A Si atom (in C8H24GeO2SbSi2; bonded to 3 C and Sb; one of 2 alike) of the adsorbed product of the step O-Ge(OMe)3* + Sb(SiMe3)3 → O-Ge(OMe)2(Sb(SiMe3)2)* + SiMe3(OMe) (earlier: Ge(OMe)4 binds at O-H and loses OMe as MeOH) on α-cristobalite SiO2(101) with 4.9 single silanols per nm² (coverage 0.61 per nm²) was studied in r2SCAN ΔSCF on r2SCAN+rVV10 geometries (remark: its lab check passed, but had no case like this; the product may have lower forms), where its initial-state contribution to the Si 2p3/2 core-level shift relative to the substrate peak equals -1.66 eV.